Simulation summary

The Hᵢ–Vac_In center in cubic In₂O₃ (q = -2, point group C1) was studied in PBEsol at r²SCAN's lattice, where its H-O bond distance at the defect site equals 1.016 Å and its d(H···O) from the defect H to the closest acceptor it faces equals 1.798 Å.
Within ωB97X-D3(BJ), gaseous BCl2(PH3)⁻ (singlet, anion of: dichloro(phosphine)boron) is found to have a central atom–ligand distance d(B–Cl) of 1.803 Å, an internuclear separation R(B–P) of 1.835 Å, a θ(Cl–B–Cl) of 114 deg and a Cl-B-P bond angle of 123 deg.
Within ωB97M-V/C-PCM//B3LYP-D4 with no outer waters, the aqueous equilibrium [TiO(H2O)5]²⁺ + C2H8O7P2 ⇌ [Ti(C2H7O7P2)(OH)(H2O)3]²⁺ + 2 H2O (ligand, in any protonation state: 1-hydroxyethane-1,1-diphosphonate) (remark: not checked against measurements, and ωB97M-V/SMD's mean absolute error on binding constants is 8.1 log units) is found to have a log K at 25 °C of 5.8.
Within scalar-relativistic r²SCAN, a neutral O atom interacting with a neutral Pt atom in vacuum (state: lowest found, energy reference: free atoms) (remark: not checked against measurements) is found to have a pair potential V(r) at r = 0.5 Å of 937.0 eV, a pair potential V(r) at r = 0.6 Å of 507.1 eV and a pair potential V(r) at r = 0.7 Å of 280.1 eV.